Compound  Space group  Method  Result  measured
monoclinic Mg₂Zn₂S₃Se  No. 6  PBE  theoretical density 3.272 g/cm^3; ⟨d_NN⟩ 2.413 Å; length of lattice vector a 6.529 Å; lattice constant b 3.989 Å; c 6.908 Å; β (conventional cell) 90.03 °  -
trigonal ZrTa₅C₆  No. 164  PBEsol  theoretical density 13.17 g/cm^3; ⟨d_NN⟩ 2.228 Å; length of lattice vector a 3.166 Å; c 15.52 Å; average Zr-site bond length (6 nearest neighbors) 2.305 Å  -
As2P5I3  Cm  PBE+D3(BJ)  theoretical density 4.383 g/cm^3; ⟨d_NN⟩ 2.491 Å; length of lattice vector a 14.80 Å; lattice constant b 3.418 Å; c 11.01 Å; β (conventional cell) 111.1 °  -
rhombohedral GaAlSb₂  No. 160  PBE  theoretical density 4.696 g/cm^3; ⟨d_NN⟩ 2.692 Å; length of lattice vector a 4.399 Å; c 21.54 Å; average Sb-site bond length (4 nearest neighbors) 2.693 Å  -
rhombohedral BiAlO₃  No. 160  PBE  theoretical density 8.172 g/cm^3; ⟨d_NN⟩ 1.958 Å; length of lattice vector a 5.421 Å; c 6.803 Å; average Al-site bond length (6 nearest neighbors) 1.940 Å  BiAlO3 (perovskite, R3c): density = 8.201 g/cm³ (from unit-cell volume)
orthorhombic ZrGa₂  No. 70  PBE  theoretical density 6.806 g/cm^3; ⟨d_NN⟩ 2.654 Å; length of lattice vector a 5.649 Å; lattice constant b 8.200 Å; c 9.721 Å; average Ga-site bond length (10 nearest neighbors) 2.956 Å  -
trigonal Zr₂TiS₆  No. 164  PBE  theoretical density 4.201 g/cm^3; ⟨d_NN⟩ 2.528 Å; length of lattice vector a 4.674 Å; c 8.831 Å; mean first-shell distance ⟨R⟩ for the S site 2.898 Å  -
Cu3Si  Fm-3m  PBEsol  theoretical density 7.808 g/cm^3; ⟨d_NN⟩ 2.472 Å; length of lattice vector a 5.709 Å; average Cu-site bond length (8 nearest neighbors) 2.472 Å  -